Calculated properties

Hf4AlN3 (P63/mmc) (+0.5% biaxial strain in the (0001) plane) was studied in DFT (PBE), where its unit-cell edge length a equals 3.212 angstrom, its c-axis lattice parameter equals 24.72 angstrom, its D_calc equals 11.77 g/cc, its average nearest-neighbor distance ⟨dNN⟩ equals 2.338 angstrom, its shortest Al–neighbor distance in the first coordination shell equals 2.947 angstrom and its longest center-to-vertex distance in the Al coordination polyhedron equals 3.212 angstrom. orthorhombic ErCo₆Al₆ (Immm) was studied in DFT (PBE), where its unit-cell edge length a equals 4.973 angstrom, its cell length b equals 8.263 angstrom and its c-axis lattice parameter equals 8.534 angstrom. Within DFT (PBEsol), In2GaAlAs4 (Pmm2) (-2.4% biaxial strain in the (100) plane) is found to have a unit-cell edge length a of 4.232 angstrom, a cell length b of 8.113 angstrom, a c-axis lattice parameter of 5.736 angstrom, a D_calc of 5.278 g/cc, an average nearest-neighbor distance ⟨dNN⟩ of 2.483 angstrom and a shortest In–neighbor distance in the first coordination shell of 2.576 angstrom. Within PBE+D3(BJ), trigonal TiSn₂S₄Se₂ (P3̄m1) is found to have a unit-cell edge length a of 3.638 angstrom, a c-axis lattice parameter of 17.41 angstrom, a D_calc of 4.758 g/cc, an average nearest-neighbor distance ⟨dNN⟩ of 2.565 angstrom, a shortest Sn–neighbor distance in the first coordination shell of 2.577 angstrom and a longest center-to-vertex distance in the Sn coordination polyhedron of 2.675 angstrom. trigonal WMoAl₁₀ (P312) (16 GPa) was studied in r2SCAN meta-GGA, where its unit-cell edge length a equals 4.706 angstrom, its c-axis lattice parameter equals 8.575 angstrom, its D_calc equals 5.550 g/cc, its average nearest-neighbor distance ⟨dNN⟩ equals 2.654 angstrom, its shortest W–neighbor distance in the first coordination shell equals 2.657 angstrom and its longest center-to-vertex distance in the W coordination polyhedron equals 2.717 angstrom. Within DFT (PBE), orthorhombic Hf₂ZrC₃ (Cmcm) is found to have a unit-cell edge length a of 4.672 angstrom, a cell length b of 14.02 angstrom, a c-axis lattice parameter of 4.673 angstrom, a D_calc of 10.51 g/cc, an average nearest-neighbor distance ⟨dNN⟩ of 2.330 angstrom and a shortest C–neighbor distance in the first coordination shell of 2.327 angstrom. Within PBE+D3(BJ), monoclinic BiSbTe₃ (P2₁/m) (under biaxial strain of -0.5% in the (001) plane) is found to have a unit-cell edge length a of 7.446 angstrom, a cell length b of 4.288 angstrom, a c-axis lattice parameter of 10.52 angstrom, a D_calc of 7.240 g/cc, an average nearest-neighbor distance ⟨dNN⟩ of 3.017 angstrom and a shortest Te–neighbor distance in the first coordination shell of 2.935 angstrom. orthorhombic LaDyFe₂O₆ (Pmc2₁) was studied in PBE+U, where its unit-cell edge length a equals 7.828 angstrom, its cell length b equals 5.440 angstrom and its c-axis lattice parameter equals 5.649 angstrom.